Pt2CaSb2 (P2_1/m, no. 11); DFT-r2SCAN; σ_abs/V for a small spherical nanoparticle in water at λ = 400–700 nm 22 μm²/μm³; σ_abs/V for a small spherical nanoparticle in water at λ = 700–1350 nm 6.2 μm²/μm³
YBi5 (Cmmm); r²SCAN+rVV10; σ_abs/V for a small spherical nanoparticle in water at λ = 400–700 nm 11 μm²/μm³; σ_abs/V for a small spherical nanoparticle in water at λ = 700–1350 nm 2.8 μm²/μm³
Zr2NiAs (Amm2); DFT-r2SCAN; σ_abs/V for a small spherical nanoparticle in water at λ = 400–700 nm 15 μm²/μm³; σ_abs/V for a small spherical nanoparticle in water at λ = 700–1350 nm 5.5 μm²/μm³
Zn2AgCu (P4/mmm, no. 123); DFT-r2SCAN; σ_abs/V for a small spherical nanoparticle in water at λ = 400–700 nm 24 μm²/μm³; σ_abs/V for a small spherical nanoparticle in water at λ = 700–1350 nm 0.81 μm²/μm³
Zn2Ni2Ca (I4/mmm, no. 139); DFT-r2SCAN; σ_abs/V for a small spherical nanoparticle in water at λ = 400–700 nm 23 μm²/μm³; σ_abs/V for a small spherical nanoparticle in water at λ = 700–1350 nm 4.3 μm²/μm³
Sn2InPd4Ca (R-3m, no. 166); DFT-r2SCAN; σ_abs/V for a small spherical nanoparticle in water at λ = 400–700 nm 23 μm²/μm³; σ_abs/V for a small spherical nanoparticle in water at λ = 700–1350 nm 7.0 μm²/μm³
Ti2Mo (I4/mmm); DFT-r2SCAN; σ_abs/V for a small spherical nanoparticle in water at λ = 400–700 nm 11 μm²/μm³; σ_abs/V for a small spherical nanoparticle in water at λ = 700–1350 nm 4.6 μm²/μm³
Al2BaGeSi (P3m1, no. 156); DFT-r2SCAN; σ_abs/V for a small spherical nanoparticle in water at λ = 400–700 nm 6.9 μm²/μm³; σ_abs/V for a small spherical nanoparticle in water at λ = 700–1350 nm 3.0 μm²/μm³
ZnTi (Pmma, no. 51); DFT-r2SCAN; σ_abs/V for a small spherical nanoparticle in water at λ = 400–700 nm 15 μm²/μm³; σ_abs/V for a small spherical nanoparticle in water at λ = 700–1350 nm 4.8 μm²/μm³
Bi2Sc2Sr2P (I4/mmm, no. 139); r²SCAN+rVV10; σ_abs/V for a small spherical nanoparticle in water at λ = 400–700 nm 12 μm²/μm³; σ_abs/V for a small spherical nanoparticle in water at λ = 700–1350 nm 5.1 μm²/μm³
W6TaTi (P4/mmm, no. 123); DFT-r2SCAN; σ_abs/V for a small spherical nanoparticle in water at λ = 400–700 nm 12 μm²/μm³; σ_abs/V for a small spherical nanoparticle in water at λ = 700–1350 nm 4.6 μm²/μm³
RuMgSb (P4/nmm, no. 129); DFT-r2SCAN; σ_abs/V for a small spherical nanoparticle in water at λ = 400–700 nm 14 μm²/μm³; σ_abs/V for a small spherical nanoparticle in water at λ = 700–1350 nm 6.0 μm²/μm³
CeRuIn (C2/m); DFT-r2SCAN; σ_abs/V for a small spherical nanoparticle in water at λ = 400–700 nm 15 μm²/μm³; σ_abs/V for a small spherical nanoparticle in water at λ = 700–1350 nm 5.3 μm²/μm³
AlAgLi4 (Immm, no. 71); DFT-r2SCAN; σ_abs/V for a small spherical nanoparticle in water at λ = 400–700 nm 40 μm²/μm³; σ_abs/V for a small spherical nanoparticle in water at λ = 700–1350 nm 3.5 μm²/μm³
Pd6RhMg (P4/mmm, no. 123); DFT-r2SCAN; σ_abs/V for a small spherical nanoparticle in water at λ = 400–700 nm 15 μm²/μm³; σ_abs/V for a small spherical nanoparticle in water at λ = 700–1350 nm 3.2 μm²/μm³
Co3Ge7 (Im-3m, no. 229); DFT-r2SCAN; σ_abs/V for a small spherical nanoparticle in water at λ = 400–700 nm 7.8 μm²/μm³; σ_abs/V for a small spherical nanoparticle in water at λ = 700–1350 nm 3.0 μm²/μm³